DFT results

When YCrB4 [Pbam] is calculated with r2SCAN, the modulus of rigidity (G) is 211 GPa and the modulus of elasticity in tension is 471 GPa.
We ran r2SCAN on CsTlO2 [P6_3/mmc] and found that its modulus of rigidity (G) is 22 GPa and its modulus of elasticity in tension is 60 GPa.
When ordered GeTe0.5Se0.5 [R-3m] is calculated with r2SCAN, the modulus of rigidity (G) is 47 GPa and the modulus of elasticity in tension is 110 GPa.
When Rh3Zn5 [Cmmm] is calculated with r2SCAN, the modulus of rigidity (G) is 46 GPa and the modulus of elasticity in tension is 127 GPa.